Calculated properties

We ran HSE06 on the (001) surface of berthierite (FeSb2S4) [Pnma] (ending in S over S and Fe, from the bulk band edges) and found that its E<sub>vac</sub> − E<sub>VBM</sub> is 6.25 eV.
When the (100) surface of KPrF4 [Pnma] (ending in half a plane of F over 2 F and F, from the bulk band edges) is calculated with HSE06 (remark: 4f levels left out), the E<sub>vac</sub> − E<sub>VBM</sub> is 9.48 eV.
When the Ag<sub>2</sub>MgSnS<sub>4</sub>(112) surface [I-4, tetragonal] (top layer half a plane of S, then Ag<sub>2</sub>MgSn, from the bulk band edges) is calculated with HSE06, the E<sub>vac</sub> − E<sub>VBM</sub> is 7.59 eV.
We ran HSE06 on the (103) surface of AgBS2 [I-42d] (ending in Ag over S, from the bulk band edges) and found that its E<sub>vac</sub> − E<sub>VBM</sub> is 6.10 eV.